Relaxed structures from a DFT study of Cl on Te's site at the Zn core of the 30° Shockley partial in ZnTe (F-43m)

They can include metastable forms and reference structures, such as a clean host or a free molecule. Learned potentials proposed many of the starting structures, and made any amorphous part.

The defect in the dipole's cell (ClTe287Zn288, net moment 1 μB), relaxed in r2SCAN:
576
Lattice="23.1802 -21.2111 1.0321 21.8721 21.2111 -1.1864 0 0 17.2967" pbc="T T T"
Te 11.879 10.118 -0.562
Zn 29.392 11.062 -0.536
Te 29.387 13.688 -0.491
Te 16.929 6.586 -0.391
Te 24.453 6.618 -0.36
Zn 19.428 7.472 -0.355
Zn 26.933 7.519 -0.424
Te 19.413 10.124 -0.379
Te 26.909 10.156 -0.437
Zn 14.389 10.994 -0.447
Zn 21.911 11.014 -0.378
Te 14.419 13.658 -0.431
Zn 16.932 14.537 -0.355
Zn 24.422 14.559 -0.382
Zn 24.521 3.978 -0.283
Te 21.924 13.663 -0.347
Te 24.463 17.205 -0.302
Zn 19.508 18.091 -0.252
Zn 14.724 0.368 -0.05
Zn 22.223 0.439 -0.093
Zn 19.899 -3.099 0.097
Zn 27.434 -3.083 0.112
Te 17.425 -3.987 0.16
Te 30.063 -7.478 0.29
Te 32.61 -3.865 0.282
Zn 12.464 -3.109 0.347
Te 15.008 -7.522 0.351
Zn 32.574 -6.575 0.376
Zn 10.013 -6.652 0.582
Te 9.995 -4.039 0.642
Zn 35.183 -2.997 0.706
Te 40.175 -4.021 0.758
Zn 5.089 -3.1 0.821
Te 42.834 -0.463 0.918
Te 5.189 -0.448 0.966
Te 35.143 -0.375 1.031
Zn 40.364 0.442 0.976
Zn 2.735 0.463 1.044
Te 40.546 3.089 1.192
Zn 5.51 3.979 1.291
Zn 35.598 4.04 1.366
Te 35.657 6.672 1.413
Te 33.119 3.202 1.541
Zn 8.103 7.474 1.485
Te 10.691 2.987 1.573
Zn 30.66 7.586 1.599
Te 30.648 10.208 1.612
Zn 13.176 3.915 1.718
Te 13.154 6.581 1.673
Te 28.193 6.652 1.734
Te 15.652 10.121 1.726
Zn 25.658 11.034 1.735
Zn 28.153 14.572 1.689
Zn 28.236 4.017 1.82
Te 20.7 6.605 1.816
Zn 15.658 7.461 1.758
Zn 23.191 7.493 1.803
Te 23.166 10.139 1.782
Zn 18.156 11.003 1.78
Te 18.179 13.657 1.807
Te 25.66 13.675 1.77
Zn 20.682 14.548 1.821
Cl 30.598 -0.203 1.888
Te 18.282 3.071 1.871
Te 25.781 3.092 1.888
Zn 20.768 3.957 1.893
Te 20.736 17.198 1.902
Zn 23.239 18.105 1.876
Zn 11.173 0.339 2.021
Te 16.027 -0.472 2.13
Te 23.481 -0.455 2.087
Zn 18.487 0.431 2.076
Zn 25.937 0.456 2.053
Te 26.154 -18.102 2.292
Zn 21.171 -17.217 2.321
Te 21.169 -3.982 2.269
Te 28.724 -3.944 2.34
Zn 16.166 -3.109 2.323
Zn 23.652 -3.097 2.257
Te 21.246 -14.57 2.395
Te 28.753 -14.574 2.409
Zn 23.75 -13.683 2.379
Te 23.775 -11.03 2.398
Zn 18.773 -10.153 2.433
Zn 26.28 -10.157 2.419
Te 18.748 -7.51 2.407
Te 26.271 -7.497 2.381
Zn 21.236 -6.628 2.36
Zn 28.773 -6.633 2.437
Zn 16.278 -13.673 2.485
Te 31.303 -11.063 2.508
Te 16.282 -11.036 2.514
Zn 13.755 -6.659 2.528
Te 13.713 -4.035 2.478
Zn 31.29 -3.558 2.472
Zn 32.983 0.683 2.518
Zn 33.811 -10.183 2.612
Te 33.828 -7.501 2.563
Zn 11.282 -10.159 2.676
Te 11.267 -7.535 2.716
Zn 36.352 -6.659 2.757
Te 36.421 -3.999 2.831
Zn 8.799 -3.112 2.846
Zn 38.95 -3.116 2.928
Te 6.303 -4.004 2.958
Te 8.855 -0.481 3.047
Te 39.098 -0.466 3.108
Zn 6.432 0.492 3.126
Zn 44.079 0.45 3.096
Te 1.496 -0.45 3.197
Zn 36.606 0.398 3.161
Zn 39.3 3.985 3.362
Te 6.776 3.115 3.456
Te 36.821 3.068 3.469
Zn 9.358 3.941 3.639
Zn 34.421 7.568 3.59
Zn 32.001 4.144 3.74
Te 9.351 6.602 3.672
Te 31.917 6.749 3.742
Zn 11.874 7.45 3.815
Te 11.882 10.128 3.765
Zn 29.394 11.062 3.793
Te 29.39 13.689 3.836
Te 14.509 3.057 3.93
Te 29.551 3.115 3.934
Te 16.934 6.598 3.937
Zn 26.936 7.52 3.903
Te 19.414 10.129 3.946
Te 26.909 10.157 3.889
Zn 14.392 10.998 3.881
Zn 21.912 11.018 3.947
Te 14.421 13.661 3.894
Zn 24.422 14.563 3.943
Zn 17.001 3.947 4.017
Zn 24.52 3.974 4.045
Te 24.455 6.617 3.965
Zn 19.432 7.479 3.973
Te 21.924 13.666 3.978
Zn 16.932 14.54 3.972
Te 24.464 17.209 4.022
Te 22.046 3.079 4.07
Zn 19.506 18.093 4.077
Te 27.223 -0.458 4.213
Zn 22.225 0.439 4.238
Zn 29.653 0.5 4.228
Te 12.364 -0.502 4.334
Te 19.758 -0.456 4.254
Zn 14.8 0.437 4.29
Te 24.933 -3.979 4.435
Zn 19.903 -3.099 4.422
Te 22.403 -18.111 4.472
Zn 24.916 -17.215 4.462
Te 24.995 -14.564 4.537
Te 22.498 -7.506 4.527
Zn 24.994 -6.631 4.533
Te 17.43 -3.992 4.486
Zn 27.421 -3.095 4.497
Te 17.508 -14.581 4.627
Zn 20.001 -13.688 4.564
Zn 27.512 -13.695 4.575
Te 20.02 -11.04 4.589
Te 27.539 -11.034 4.588
Zn 22.516 -10.156 4.559
Te 30.066 -7.499 4.614
Zn 17.491 -6.631 4.572
Zn 12.455 -3.121 4.631
Zn 15.036 -10.157 4.688
Zn 30.056 -10.177 4.664
Te 15.012 -7.527 4.68
Zn 32.588 -6.633 4.726
Te 32.652 -3.942 4.674
Te 12.54 -11.018 4.821
Zn 10.021 -6.666 4.901
Zn 33.086 0.629 4.878
Te 10.005 -4.047 4.97
Zn 35.242 -3.07 5.005
Te 40.174 -4.018 5.091
Zn 5.091 -3.096 5.14
Te 42.825 -0.461 5.244
Te 5.21 -0.445 5.283
Zn 40.349 0.441 5.292
Te 35.45 -0.463 5.385
Zn 10.064 0.347 5.362
Zn 2.75 0.461 5.37
Te 40.538 3.089 5.507
Zn 5.524 3.974 5.628
Zn 35.629 4.041 5.64
Te 35.668 6.671 5.723
Te 10.583 2.983 5.804
Zn 8.111 7.454 5.846
Te 33.179 3.153 5.856
Zn 30.664 7.577 5.921
Te 30.65 10.2 5.941
Zn 13.139 3.833 6.043
Te 13.126 6.529 5.998
Te 28.202 6.625 6.047
Zn 28.145 14.565 6.016
Zn 28.267 3.981 6.09
Te 20.703 6.606 6.141
Zn 15.63 7.436 6.084
Zn 23.192 7.493 6.126
Te 15.642 10.103 6.052
Te 23.164 10.137 6.106
Zn 18.146 10.993 6.106
Zn 25.656 11.03 6.06
Te 18.174 13.65 6.133
Te 25.654 13.67 6.094
Zn 20.678 14.545 6.147
Te 18.291 3.072 6.201
Te 25.798 3.082 6.203
Zn 20.774 3.959 6.22
Te 20.736 17.196 6.228
Zn 23.24 18.104 6.201
Te 31.041 -0.415 6.319
Te 23.503 -0.454 6.41
Zn 18.503 0.431 6.404
Zn 25.974 0.444 6.375
Te 16.047 -0.468 6.46
Te 26.163 -18.103 6.617
Zn 21.164 -17.219 6.641
Te 21.171 -3.981 6.594
Zn 16.156 -3.111 6.639
Zn 23.655 -3.098 6.583
Te 21.243 -14.572 6.716
Te 28.758 -14.58 6.743
Zn 23.746 -13.685 6.7
Te 23.771 -11.033 6.721
Zn 26.275 -10.159 6.741
Te 18.749 -7.509 6.733
Te 26.268 -7.503 6.703
Zn 21.236 -6.627 6.685
Te 28.729 -3.977 6.657
Zn 31.207 -3.041 6.689
Zn 16.287 -13.673 6.802
Te 31.303 -11.077 6.846
Te 16.286 -11.037 6.838
Zn 18.775 -10.151 6.757
Zn 13.752 -6.642 6.844
Zn 28.774 -6.639 6.755
Te 13.699 -4.019 6.796
Zn 33.809 -10.196 6.948
Te 33.836 -7.521 6.909
Zn 11.28 -10.155 7
Te 11.266 -7.531 7.047
Zn 36.359 -6.676 7.092
Zn 8.771 -3.107 7.142
Te 36.419 -4.019 7.185
Te 6.287 -4.016 7.282
Zn 38.945 -3.126 7.267
Zn 44.078 0.451 7.417
Te 1.495 -0.45 7.516
Te 8.887 -0.536 7.467
Te 39.138 -0.472 7.47
Zn 6.477 0.413 7.47
Zn 36.697 0.489 7.513
Zn 39.337 4 7.689
Te 6.765 3.062 7.794
Te 36.843 3.12 7.791
Zn 34.425 7.553 7.897
Zn 9.351 3.802 7.987
Zn 31.938 4.071 7.988
Te 9.362 6.514 8.016
Te 31.929 6.694 8.053
Zn 11.863 7.433 8.138
Te 11.879 10.111 8.094
Zn 29.392 11.057 8.115
Zn 26.941 7.505 8.212
Te 26.911 10.145 8.208
Zn 14.389 10.986 8.208
Te 14.421 13.65 8.229
Te 29.387 13.684 8.159
Te 14.485 3.021 8.256
Te 29.51 3.106 8.27
Zn 16.971 3.931 8.331
Te 16.927 6.587 8.258
Te 24.457 6.612 8.286
Zn 19.425 7.473 8.293
Te 19.411 10.125 8.27
Zn 21.908 11.016 8.27
Te 21.922 13.664 8.302
Zn 16.932 14.532 8.299
Zn 24.419 14.562 8.267
Te 24.461 17.207 8.348
Zn 29.709 0.474 8.441
Te 22.055 3.077 8.392
Zn 24.531 3.97 8.356
Zn 19.51 18.09 8.405
Te 12.311 -0.562 8.55
Te 19.767 -0.456 8.582
Te 27.252 -0.454 8.554
Zn 14.724 0.367 8.6
Zn 22.237 0.436 8.558
Zn 19.9 -3.099 8.746
Te 22.4 -18.111 8.793
Zn 24.914 -17.215 8.78
Te 17.425 -3.988 8.808
Te 24.937 -3.978 8.76
Zn 27.43 -3.098 8.788
Te 24.991 -14.563 8.859
Zn 20.012 -13.682 8.889
Zn 27.505 -13.688 8.895
Te 20.024 -11.036 8.914
Te 27.537 -11.028 8.91
Zn 22.52 -10.154 8.883
Te 22.501 -7.504 8.851
Te 30.06 -7.489 8.935
Zn 17.488 -6.628 8.896
Zn 24.997 -6.629 8.854
Te 32.58 -3.893 8.911
Te 17.517 -14.57 8.952
Zn 15.033 -10.157 9.007
Zn 30.05 -10.16 8.983
Te 15.007 -7.525 8.998
Zn 32.566 -6.58 9.026
Zn 12.464 -3.109 8.996
Te 12.538 -11.031 9.139
Zn 10.012 -6.654 9.231
Te 9.995 -4.04 9.291
Zn 35.125 -3.13 9.323
Te 40.176 -4.024 9.423
Zn 5.087 -3.098 9.47
Te 42.846 -0.465 9.581
Te 5.185 -0.446 9.615
Zn 40.382 0.446 9.64
Te 35.388 -0.458 9.651
Zn 2.73 0.464 9.695
Te 40.551 3.093 9.839
Zn 5.508 3.979 9.939
Zn 35.691 4.079 9.978
Te 35.673 6.697 10.05
Zn 8.102 7.475 10.134
Zn 33.181 0.727 10.159
Te 10.691 2.987 10.221
Te 33.177 3.284 10.204
Zn 30.67 7.558 10.225
Te 13.154 6.58 10.325
Te 30.653 10.184 10.256
Zn 28.152 14.573 10.336
Zn 13.176 3.914 10.368
Zn 28.247 3.998 10.421
Te 28.2 6.634 10.372
Zn 15.657 7.46 10.409
Zn 23.19 7.492 10.444
Te 15.652 10.12 10.381
Te 23.165 10.137 10.427
Zn 18.156 11.001 10.431
Zn 25.657 11.032 10.375
Te 25.66 13.674 10.415
Te 18.282 3.07 10.517
Te 25.79 3.083 10.529
Zn 20.769 3.956 10.535
Te 20.7 6.603 10.462
Te 18.179 13.655 10.461
Zn 20.682 14.547 10.473
Zn 23.241 18.105 10.528
Te 20.737 17.197 10.557
Te 23.508 -0.453 10.735
Te 30.963 -0.435 10.711
Zn 11.172 0.339 10.665
Zn 18.489 0.43 10.722
Zn 25.979 0.446 10.695
Te 16.029 -0.473 10.778
Te 26.151 -18.101 10.94
Te 21.171 -3.98 10.917
Zn 23.655 -3.098 10.903
Zn 21.179 -17.216 10.97
Te 21.248 -14.569 11.043
Zn 23.752 -13.683 11.027
Te 23.775 -11.031 11.046
Te 26.271 -7.499 11.027
Zn 21.238 -6.625 11.008
Te 28.739 -3.965 10.976
Zn 16.166 -3.111 10.971
Zn 31.253 -3.097 11.029
Te 28.752 -14.574 11.058
Zn 16.3 -13.66 11.126
Zn 26.279 -10.156 11.067
Zn 18.778 -10.147 11.08
Te 18.75 -7.507 11.055
Zn 28.776 -6.63 11.08
Te 13.713 -4.038 11.126
Te 31.301 -11.063 11.157
Te 16.287 -11.028 11.16
Te 33.821 -7.496 11.215
Zn 13.754 -6.662 11.175
Zn 11.282 -10.167 11.319
Zn 33.807 -10.178 11.264
Te 11.267 -7.543 11.363
Zn 36.346 -6.665 11.413
Te 36.392 -3.999 11.495
Zn 8.799 -3.112 11.492
Te 6.304 -4.004 11.605
Zn 38.93 -3.128 11.584
Te 8.855 -0.481 11.694
Te 39.1 -0.468 11.783
Zn 6.433 0.494 11.773
Zn 36.66 0.494 11.838
Zn 44.082 0.452 11.759
Te 1.498 -0.45 11.853
Zn 39.345 4.002 12.017
Te 6.776 3.116 12.104
Te 36.842 3.12 12.128
Zn 34.43 7.562 12.237
Zn 9.358 3.943 12.287
Te 9.351 6.604 12.321
Zn 31.898 4.114 12.39
Te 31.924 6.723 12.387
Te 11.88 10.134 12.417
Zn 29.395 11.058 12.429
Zn 11.873 7.455 12.465
Zn 26.932 7.521 12.532
Te 26.909 10.157 12.529
Zn 14.39 11.003 12.533
Te 29.391 13.686 12.479
Te 14.51 3.056 12.578
Te 29.49 3.12 12.607
Te 16.936 6.596 12.586
Te 24.453 6.617 12.607
Zn 19.433 7.477 12.619
Te 19.416 10.127 12.594
Zn 21.914 11.016 12.594
Te 14.415 13.668 12.552
Te 21.927 13.664 12.626
Zn 16.929 14.539 12.623
Zn 24.424 14.561 12.59
Te 22.044 3.078 12.712
Zn 17.002 3.945 12.663
Zn 24.516 3.975 12.676
Te 24.468 17.207 12.67
Zn 19.502 18.093 12.728
Te 19.761 -0.457 12.899
Te 27.242 -0.45 12.889
Zn 14.8 0.436 12.936
Zn 22.229 0.437 12.874
Zn 29.685 0.501 12.867
Te 12.365 -0.504 12.979
Te 22.404 -18.11 13.126
Zn 24.918 -17.214 13.113
Te 17.431 -3.992 13.135
Te 24.936 -3.976 13.083
Zn 19.904 -3.099 13.071
Zn 27.429 -3.098 13.1
Te 24.996 -14.563 13.186
Zn 20.013 -13.68 13.214
Zn 27.513 -13.694 13.224
Te 20.023 -11.034 13.238
Te 27.539 -11.032 13.236
Zn 22.52 -10.152 13.207
Te 22.501 -7.503 13.175
Zn 17.491 -6.631 13.22
Zn 24.997 -6.628 13.177
Te 17.516 -14.568 13.278
Zn 15.036 -10.159 13.336
Zn 30.055 -10.173 13.312
Te 15.011 -7.529 13.329
Te 30.06 -7.497 13.26
Te 32.578 -3.898 13.264
Zn 12.456 -3.123 13.278
Zn 32.564 -6.589 13.352
Te 12.538 -11.024 13.468
Zn 10.022 -6.669 13.547
Te 10.006 -4.05 13.616
Te 40.165 -4.017 13.743
Zn 35.125 -3.121 13.656
Zn 5.094 -3.095 13.787
Te 42.813 -0.461 13.903
Te 5.216 -0.445 13.932
Te 35.368 -0.452 13.985
Zn 10.067 0.349 14.006
Zn 40.339 0.445 13.974
Zn 2.757 0.463 14.021
Te 40.541 3.091 14.171
Zn 5.527 3.976 14.277
Zn 35.69 4.076 14.329
Te 35.673 6.694 14.383
Te 10.585 2.984 14.452
Te 33.17 3.296 14.55
Zn 8.113 7.459 14.495
Zn 33.177 0.74 14.563
Te 13.127 6.53 14.645
Zn 30.658 7.584 14.562
Te 30.649 10.206 14.58
Zn 13.14 3.834 14.691
Zn 28.216 4.031 14.749
Te 28.188 6.66 14.693
Zn 15.632 7.436 14.732
Te 15.644 10.103 14.7
Zn 25.657 11.029 14.704
Te 25.656 13.669 14.74
Zn 28.147 14.564 14.66
Te 18.292 3.071 14.848
Te 20.704 6.605 14.788
Zn 23.193 7.493 14.771
Te 23.166 10.136 14.753
Zn 18.149 10.992 14.753
Te 18.177 13.649 14.78
Zn 20.681 14.543 14.794
Zn 23.243 18.103 14.847
Te 25.771 3.09 14.85
Zn 20.775 3.959 14.865
Te 20.739 17.194 14.873
Zn 18.502 0.431 15.047
Zn 25.95 0.453 15.016
Te 16.046 -0.469 15.106
Te 23.489 -0.454 15.057
Te 30.956 -0.423 15.1
Te 21.174 -3.979 15.244
Zn 23.658 -3.097 15.23
Te 26.166 -18.102 15.266
Zn 21.171 -17.216 15.297
Zn 21.239 -6.625 15.333
Te 28.728 -3.97 15.293
Zn 16.157 -3.112 15.287
Te 21.244 -14.569 15.368
Te 28.76 -14.577 15.392
Zn 23.748 -13.683 15.35
Te 23.772 -11.03 15.37
Zn 26.276 -10.156 15.389
Zn 18.779 -10.147 15.407
Te 18.751 -7.506 15.382
Te 26.269 -7.498 15.351
Zn 28.774 -6.637 15.402
Te 13.699 -4.018 15.444
Zn 31.223 -3.092 15.368
Zn 16.3 -13.661 15.458
Te 31.304 -11.07 15.495
Te 16.288 -11.029 15.488
Te 33.823 -7.492 15.541
Zn 13.752 -6.642 15.493
Zn 11.282 -10.155 15.649
Zn 33.806 -10.175 15.593
Te 11.267 -7.53 15.694
Zn 36.345 -6.646 15.742
Te 36.384 -3.981 15.832
Zn 8.774 -3.109 15.788
Te 6.29 -4.017 15.929
Zn 38.924 -3.118 15.909
Te 8.892 -0.538 16.111
Te 39.061 -0.462 16.117
Zn 6.482 0.415 16.121
Zn 44.083 0.451 16.066
Te 1.498 -0.452 16.163
Zn 36.593 0.466 16.265
Zn 39.322 3.996 16.349
Te 6.768 3.064 16.442
Te 36.826 3.109 16.474
Zn 9.354 3.804 16.636
Zn 34.427 7.565 16.573
Te 9.364 6.516 16.663
Te 31.916 6.748 16.709
Zn 31.908 4.143 16.752
Zn 11.864 7.437 16.783
Te 14.486 3.022 16.904
Te 29.47 3.189 16.921
Te 22.048 3.079 17.043
Zn 16.973 3.93 16.979
Zn 29.596 0.596 17.144
Te 12.31 -0.562 17.2
Te 19.757 -0.456 17.229
Te 27.206 -0.442 17.207
Te 22.405 -18.11 17.445
Zn 24.917 -17.213 17.43
Te 24.944 -3.974 17.413
Te 24.993 -14.561 17.508
Zn 20.007 -13.683 17.54
Zn 27.507 -13.685 17.544
Zn 22.52 -10.153 17.532
Te 22.503 -7.503 17.5
Zn 17.489 -6.627 17.545
Zn 24.999 -6.628 17.502
Te 17.511 -14.572 17.607
Te 20.023 -11.036 17.563
Te 27.539 -11.024 17.558
Zn 30.052 -10.155 17.634
Zn 15.035 -10.153 17.661
Te 12.54 -11.021 17.792
